DFT results

(101)-oriented α-cristobalite SiO2 with a single-silanol surface concentration of 4.9 × 10¹⁴ cm⁻², Ge atom (in F3Ge; bonded to 3 F, and to O of the surface) of reacted GeF4 (split into F3GeHO (with OH from the slab, with no bond to the surface) and F (on Si)), 0.61 nm⁻² coverage by r2SCAN+rVV10 (remark: other products may be lower) → bond length Ge-F 1.70 Å, bond length Ge-O (to the surface) 1.73 Å, height above the adsorbate-free surface's top heavy atom 2.4 Å
fluorinated rutile GeO2(110) surface (5.6 terminal F/nm², 5.6 bridging F/nm²), surface Ge atom (bonded to F and 5 O; 1.7 Å below the surface's top heavy atom; one of 6 alike) by r2SCAN+rVV10 → bond length Ge-F 1.72 Å, shortest bond length Ge-O 1.91 Å, longest bond length Ge-O 1.97 Å